clean Si(001)-2×1, calculated in a cell of four dimers, reaction SiH3CH3(g) → SiH2CH3* + H* (dissociative adsorption) at the two atoms of one dimer (bare Si and bare Si), 1.18 nm² cell; r2SCAN+rVV10; ZPE correction to the activation barrier, relative to the adsorbed state: -0.01 eV; ΔZPE of the transition state relative to the separated reactants: 0.01 eV; zero-point energy correction to the adsorption energy before reaction: 0.02 eV; zero-point correction to ΔE_rxn, from the separated reactants to the product: 0.05 eV
hydroxylated HfO2 (monoclinic) (-111), 2.3 terminal + 2.3 bridging OH/nm^2, reaction O-H* + O-MoO2Cl* → (O)2MoO2* + HCl (later ligand exchange; following O-H* + MoO2Cl2 → O-MoO2Cl* + HCl; the grafted Mo is bonded to two O of the surface), 1.31 nm² cell; r2SCAN+rVV10 (remark: the saddle may be that of another motion); ΔZPE‡: -0.13 eV
2×1-reconstructed Ge(001), otherwise H-terminated, reaction B(CH3)3(g) → B(CH3)2* + CH3* (dissociative adsorption) at the two atoms of one dimer (bare Ge and bare Ge), 2.56 nm² cell; r2SCAN+rVV10; ZPE correction to the activation barrier, relative to the adsorbed state: 0.03 eV; ΔZPE of the transition state relative to the separated reactants: 0.05 eV; zero-point energy correction to the adsorption energy before reaction: 0.02 eV; zero-point correction to ΔE_rxn, from the separated reactants to the product: 0.03 eV
clean Si(001)-2×1, with one C atom just under the site, reaction SiH3CH3(g) → SiH2CH3* + H* (dissociative adsorption) at the two atoms of one dimer (bare Si and bare Si), 2.36 nm² cell; r2SCAN+rVV10; ZPE correction to the activation barrier, relative to the adsorbed state: 0.01 eV; ΔZPE of the transition state relative to the separated reactants: 0.01 eV; zero-point energy correction to the adsorption energy before reaction: 0.01 eV; zero-point correction to ΔE_rxn, from the separated reactants to the product: 0.06 eV
β-Si3N4(0001) terminated with 6.0 NH2 and 6.0 NH groups per nm², reaction N-SiH2Cl* + N2H4 → N-SiH2(NHNH2)* + HCl (co-reactant's ligand exchange; following N-H* + SiH2Cl2 → N-SiH2Cl* + HCl; the grafted Si is bonded to one NH of the surface), 1.50 nm² cell; r2SCAN+rVV10; ZPE correction to the activation barrier, relative to the adsorbed state: 0.04 eV; ΔZPE of the transition state relative to the separated reactants: 0.10 eV; zero-point energy correction to the adsorption energy before reaction: 0.06 eV
clean Si0.75Ge0.25(001)-(2×1), reaction SiH3CH3(g) → SiH2CH3* + H* (dissociative adsorption) at the two atoms of one dimer (bare Si and bare Si), 2.41 nm² cell; r2SCAN+rVV10 (remark: one random arrangement of the alloy); ZPE correction to the activation barrier, relative to the adsorbed state: -0.02 eV; ΔZPE of the transition state relative to the separated reactants: 0.01 eV; zero-point energy correction to the adsorption energy before reaction: 0.03 eV; zero-point correction to ΔE_rxn, from the separated reactants to the product: 0.04 eV
monoclinic ZrO2(001) with a bridging hydroxyl coverage of 7.5 OH/nm², reaction O-Hf(NEtMe)3* + H2O → O-Hf(NEtMe)2(OH)* + HNEtMe (co-reactant's ligand exchange; following O-H* + Hf(NEtMe)4 → O-Hf(NEtMe)3* + HNEtMe; the grafted Hf is bonded to two O and one OH of the surface), 1.07 nm² cell; r2SCAN+rVV10; ZPE correction to the activation barrier, relative to the adsorbed state: -0.03 eV; ΔZPE of the transition state relative to the separated reactants: 0.08 eV; zero-point energy correction to the adsorption energy before reaction: 0.11 eV; ZPE contribution to the overall reaction energy, with reactants and products both at infinite separation: 0.08 eV
α-cristobalite SiO2(101) with 4.9 F per nm², ligand transfer F* + HCl → Cl* + HF, which hands Cl to a top Si atom (originally bonded to 3 O and 1 F), 1.63 nm² cell; r2SCAN+rVV10; ZPE correction to the activation energy from the adsorbed state: -0.03 eV; zero-point correction to the apparent activation barrier, measured from the separated reactants: 0.00 eV; zero-point correction to the adsorption energy before reaction: 0.03 eV; ZPE(separated products) − ZPE(separated reactants): 0.03 eV
clean iridium (111) surface, reaction BCl3 → BCl2* + Cl* (dissociative adsorption), 1.02 nm² cell; r2SCAN+rVV10; ZPE correction to the activation barrier, relative to the adsorbed state: -0.01 eV; ΔZPE of the transition state relative to the separated reactants: -0.02 eV; zero-point energy correction to the adsorption energy before reaction: -0.01 eV; zero-point correction to ΔE_rxn, from the separated reactants to the product: -0.01 eV
otherwise H-covered AlN(0001)-2×2 with N adatoms, reaction NH2* + H* → NH3(g) (recombinative desorption) at an adatom and the nearest rest atom (N-H and Al-NH2), 1.00 nm² cell; r2SCAN+rVV10; zero-point correction to the activation barrier: -0.09 eV; zero-point correction to the reaction energy (to the separated products): -0.05 eV
hydroxylated β-Ga2O3(010), with 5.8 terminal OH and 5.8 bridging OH per nm², reaction O-H* + (O)2GaMe* → (O)3Ga* + CH4 (later ligand exchange; following O-H* + GaMe3 → O-GaMe2* + CH4 and then O-H* + O-GaMe2* → (O)2GaMe* + CH4; the grafted Ga is bonded to two O and two OH of the surface), 1.37 nm² cell; r2SCAN+rVV10; ΔZPE‡: -0.14 eV; zero-point vibrational energy (ZPVE) correction to the reaction energy for forming the separated products: -0.06 eV
unpassivated, adsorbate-free Ge(001) surface, 2×1, reaction P (second layer) + Ge (top layer) → P (top layer) + Ge (second layer) (direct exchange between the top two layers; the two bonded atoms swap places directly, with no adatom or vacancy to help), 2.56 nm² cell; r2SCAN+rVV10 (remark: its electronic state is in doubt); zero-point correction to the activation barrier (from an intermediate): -0.03 eV
−1.5% in-plane-strained GaN(0001) surface covered with H apart from the reacting site, reaction CH3* + H* → CH4(g) (recombinative desorption) at two neighbouring top atoms (Ga-CH3 and Ga-H), H on three top atoms in four, 1.02 nm² cell; r2SCAN+rVV10; ΔZPE‡: -0.08 eV; zero-point vibrational energy (ZPVE) correction to the reaction energy for forming the separated products: 0.01 eV
hydrogen-terminated Si(001)-2×1 surface, reaction GeH3SiH3(g) + H* → SiH3* + GeH4(g) (exchange with a surface group; the two bonds swap partners) at a surface Ge atom next to Ge, 2.36 nm² cell; r2SCAN+rVV10; ZPE correction to the activation energy relative to the adsorbed state: -0.07 eV; zero-point energy of the transition state relative to that of the isolated reactants: -0.04 eV; zero-point energy correction to the adsorption energy before reaction: 0.03 eV; ΔE_ZPE of reaction, separated products minus separated reactants: -0.01 eV
clean molybdenum (110) surface, reaction GaMe3 → GaMe2* + Me* (dissociative adsorption), 1.12 nm² cell; r2SCAN+rVV10; ZPE correction to the activation barrier, relative to the adsorbed state: -0.01 eV; ΔZPE of the transition state relative to the separated reactants: -0.03 eV; zero-point energy correction to the adsorption energy before reaction: -0.02 eV; zero-point correction to ΔE_rxn, from the separated reactants to the product: -0.04 eV
clean tungsten (110) surface, reaction BH3 → BH2* + H* (dissociative adsorption), 1.13 nm² cell; r2SCAN+rVV10; ZPE correction to the activation barrier, relative to the adsorbed state: -0.09 eV; ΔZPE of the transition state relative to the separated reactants: -0.02 eV; zero-point energy correction to the adsorption energy before reaction: 0.07 eV; zero-point correction to ΔE_rxn, from the separated reactants to the product: 0.00 eV